First-principles data

Crystal & Symmetry & System & observed & Method & Electron work function [eV] \\
\hline
cubic Cu2Li(211) surface & Fd-3m & - & - & r2SCAN meta-GGA & 3.9 \\
TiTaC & C2/m & (100) surface & - & r2SCAN meta-GGA & 4.8 \\
triclinic Zr4Sc3N8(-212) surface & P-1 & - & - & r2SCAN meta-GGA & 2.7 \\
Cr3Si & Pm-3n & (111) surface & Cr3Si (phase not stated): work function = 3.23 eV (1400 K, thermionic emission) & r2SCAN meta-GGA & 4.2 \\
C15 Mg2La(311) surface & Fd-3m & - & - & r2SCAN meta-GGA & 3.3 \\
monoclinic Sc5SbTe5(101) surface & C2/m & - & - & r2SCAN+rVV10 & 3.9 \\
Nb4NiSi & P4/mcc & (102) surface, no spin & - & r2SCAN meta-GGA & 3.8 \\
orthorhombic Ni5Mn(010) surface & Cmmm & - & - & r2SCAN meta-GGA & 4.6 \\